DFT results

Crystal & Symmetry & Case & Functional & Surface energy γ [J/m2] \\
\hline
monoclinic BaBiO3 & C2/m, #12 & (20-1) surface, terminated by a half layer of Bi, with 2 O beneath & r2SCAN meta-GGA & 0.72 \\
Hf7ZrO16 & I-4m2, #119 & (112) surface, terminated by a half layer of O, with a half layer of Hf, a half layer of O and 4 O beneath & r2SCAN meta-GGA & 1.60 \\
Y3Co2Ge4 & C2/m, #12 & (010) surface, Y3Co2Ge4-terminated, with Y3Co2Ge4 beneath & r2SCAN meta-GGA & 1.46 \\
GdCu2Si2 & I4/mmm, #139 & (001) surface, terminated by a half layer of Gd, with Si beneath & r2SCAN meta-GGA & 1.94 \\